scalar-relativistic LDA run on free pair of neutral silver and iridium atoms, lowest electronic state found, relative to the separate atoms (remark: not checked against measurements) finished: interaction potential at an internuclear distance of 0.4 Å = 8038.5 eV, interaction potential at an internuclear distance of 0.45 Å = 5565.2 eV, interaction potential at an internuclear distance of 0.5 Å = 3962.6 eV, interaction potential at an internuclear distance of 0.6 Å = 2161.0 eV, interaction potential at an internuclear distance of 0.7 Å = 1236.2 eV, interaction potential at an internuclear distance of 0.8 Å = 719.2 eV
PBEsol (partly with r2SCAN force constants) + T-matrix and Boltzmann transport run on AlSb (F-43m), Zn on Al's site, charge -1, no free-carrier scattering, 1e20 defects/cm³ (remark: the same calculation in r2SCAN missed its lab check on dopants that give free carriers; the defect's scattering is probably a little low) finished: κph at T = 200 K = 46.2 W/(m·K), κph at T = 400 K = 22.7 W/(m·K), κph at T = 600 K = 14.6 W/(m·K)
GGA-PBEsol run on α-cristobalite SiO2(101) surface with 4.9 single silanol groups per nm², band of the Si-O stretch of OH bonded to Si (mixed with the motion of the slab's own bonds; 2 modes per cell) at the reacting site after the step Hf-O-H* + SiCl4 → Hf-O-SiCl3* + HCl (earlier: HfCl4 binds at O-H and loses Cl as HCl, then H2O replaces the grafted group's Cl with OH, releasing HCl (three times)), 1.6 nm² cell (remark: not checked against measurements; a dipole slope is far from the other methods'; the product may have lower forms) finished: per-cell infrared absorption intensity for light polarized normal to the surface = 220 km/mol
r2SCAN+rVV10 on rescaled PBEsol geometries run on Ru (P63/mmc), adsorbed atomic F on the (0001) surface, unreconstructed, with the A step (close-packed, with a square microfacet), on the vicinal (01-19) surface with terraces 10.5 Å wide on average, between A and B steps in turn, one F per 8.1 Å of step, with F in the terrace's middle, in an hcp hollow, bonded to 3 Ru of the terrace (remark: not checked against measurements) finished: energy relative to the most stable terrace site = 0.11 eV